DFT results

According to PBEsol (partly with r2SCAN force constants) + T-matrix and Boltzmann transport, substitutional vanadium on the C site in 4H-carborundum (polytype 4H, site C(k), defect charge +3, V off-site after relaxation, similar to interstitial + adjacent vacancy, free-carrier scattering excluded, 1E20 defects/cm3, temperature 300 K, relaxation-time approx.) (remark: the same calculation in r2SCAN missed its lab check on dopants that give free carriers; the defect's scattering is probably a little low; from a small supercell, whose images affect the defect strongly) has a ν at 50% cumulative κL of 2.0 THz and a phonon mean free path at 50% cumulative thermal conductivity of 1700 nm.

According to PBEsol (partly with r2SCAN force constants) + T-matrix and Boltzmann transport, F on P's site in zinc-blende GaP (F-43m) (charge +2, F relaxed off the site, no free-carrier scattering, 1e20 defects/cm³, 300 K, relaxation-time approximation) (remark: the same calculation in r2SCAN missed its lab check on dopants that give free carriers; the defect's scattering is probably a little low) has a ν at 50% cumulative κL of 1.2 THz and a phonon mean free path at 50% cumulative thermal conductivity of 430 nm.

According to PBEsol (partly with r2SCAN force constants) + T-matrix and Boltzmann transport, substitutional Ca on the Ga site (Ca(Ga)) in zinc-blende gallium monoarsenide (charge state -1, free-carrier scattering neglected, defect concentration 1 × 10²⁰ cm⁻³, T = 300 K, RTA) (remark: the same calculation in r2SCAN missed its lab check on dopants that give free carriers; the defect's scattering is probably a little low; from a small supercell, whose images affect the defect strongly) has a ν at 50% cumulative κL of 2.0 THz and a phonon mean free path at 50% cumulative thermal conductivity of 79 nm.

At the HSE06 (partly with r2SCAN force constants) + T-matrix and Boltzmann transport level, substitutional Ge on the In site (Ge(In)) in IGZO (ZnInGaO4) (R3m) (single-mode RTA at T = 300 K, ordered approximant, net defect charge +1 e, 1×10²⁶ defects/m³, e-ph scattering omitted) (remark: the same calculation in r2SCAN missed its lab check on dopants that give free carriers; the defect's scattering is probably a little low; the real, disordered material conducts heat much less well) shows a ν at 50% cumulative κL of 1.7 THz and a phonon mean free path at 50% cumulative thermal conductivity of 190 nm.

At the HSE06 (partly with r2SCAN force constants) + T-matrix and Boltzmann transport level, substitutional Zr on the B site (Zr(B)) in cubic boron monophosphide (q = +1, Zr relaxed off-site, no electron–phonon scattering, defect density 1e20 cm⁻³, T = 300 K, relaxation time approximation) (remark: the same calculation in r2SCAN missed its lab check on dopants that give free carriers; from a small supercell, whose images affect the defect strongly) shows a ν at 50% cumulative κL of 2.7 THz and a phonon mean free path at 50% cumulative thermal conductivity of 610 nm.

According to r2SCAN + T-matrix and Boltzmann transport, a P interstitial defect (P(i)) in α-aluminum(III) oxide (R-3c) (charge state +3, free-carrier scattering neglected, defect concentration 1 × 10²⁰ cm⁻³, T = 300 K, RTA) (remark: this method missed its lab check on dopants that give free carriers; the defect's scattering is probably a little low) has a ν at 50% cumulative κL of 3.8 THz and a phonon mean free path at 50% cumulative thermal conductivity of 78 nm.

According to PBEsol (partly with r2SCAN force constants) + T-matrix and Boltzmann transport, substitutional In on the Hf site (In(Hf)) in baddeleyite-type hafnium(IV) oxide (charge state -1, free-carrier scattering neglected, defect concentration 1 × 10²⁰ cm⁻³, T = 300 K, RTA) (remark: the same calculation in r2SCAN missed its lab check on dopants that give free carriers; the defect's scattering is probably a little low; the host's anharmonic force constants fit less well than usual) has a ν at 50% cumulative κL of 2.2 THz and a phonon mean free path at 50% cumulative thermal conductivity of 41 nm.

According to HSE06 (partly with r2SCAN force constants) + T-matrix and Boltzmann transport, substitutional Zr on the Ga site (Zr(Ga)) in hexagonal gallium mononitride (charge state +1, free-carrier scattering neglected, defect concentration 1 × 10²⁰ cm⁻³, T = 300 K, RTA) (remark: the same calculation in r2SCAN missed its lab check on dopants that give free carriers; the defect's scattering is probably a little low; from a small supercell, whose images affect the defect strongly) has a ν at 50% cumulative κL of 2.5 THz and a phonon mean free path at 50% cumulative thermal conductivity of 470 nm.

According to r2SCAN + T-matrix and Boltzmann transport, substitutional Bi on the Mg site (Bi(Mg)) in periclase (magnesium monoxide) (charge state +1, free-carrier scattering neglected, defect concentration 1 × 10²⁰ cm⁻³, T = 300 K, RTA) (remark: this method missed its lab check on dopants that give free carriers; the defect's scattering is probably a little low) has a ν at 50% cumulative κL of 6.7 THz and a phonon mean free path at 50% cumulative thermal conductivity of 18 nm.

According to PBEsol (partly with r2SCAN force constants) + T-matrix and Boltzmann transport, F on P's site in zinc-blende AlP (F-43m) (charge +2, F relaxed off the site, no free-carrier scattering, 1e20 defects/cm³, 300 K, relaxation-time approximation) (remark: the same calculation in r2SCAN missed its lab check on dopants that give free carriers; the defect's scattering is probably a little low) has a ν at 50% cumulative κL of 1.7 THz and a phonon mean free path at 50% cumulative thermal conductivity of 300 nm.

At the PBEsol (partly with r2SCAN force constants) + T-matrix and Boltzmann transport level, a Fe interstitial defect (Fe(i)) in w-aluminium nitride (defect charge +1, spin moment 3 μB, concentration 1·10²⁰ cm⁻³, RTA solution at T = 300 K, neglecting scattering by free electrons and holes) (remark: the same calculation in r2SCAN missed its lab check on dopants that give free carriers; the defect's scattering is probably a little low; leaves out scattering by the defect's spin or reorientation) shows a ν at 50% cumulative κL of 3.2 THz and a phonon mean free path at 50% cumulative thermal conductivity of 320 nm.

According to HSE06 (partly with r2SCAN force constants) + T-matrix and Boltzmann transport, substitutional Cl on the As site (Cl(As)) in zinc-blende indium monoarsenide (F-43m) (charge state +2, free-carrier scattering neglected, defect concentration 1 × 10²⁰ cm⁻³, T = 300 K, RTA) (remark: the same calculation in r2SCAN missed its lab check on dopants that give free carriers; the defect's scattering is probably a little low) has a ν at 50% cumulative κL of 0.78 THz and a phonon mean free path at 50% cumulative thermal conductivity of 330 nm.